{"compound": "Mn impurity at the (20-21) symmetric tilt boundary with [1-210] tilt axis in hexagonal close-packed Ru", "system": "one solute per 0.72 nm² of boundary area", "method": "PBEsol", "remark": "the same calculation in r2SCAN missed its lab check", "E_seg at the most favorable segregation site, relative to a substitutional site in bulk Ru (negative if bound) [eV]": -0.04}